CsNaAsH (P3m1)
functional: AK13
mean electron mass: 0.93 m_e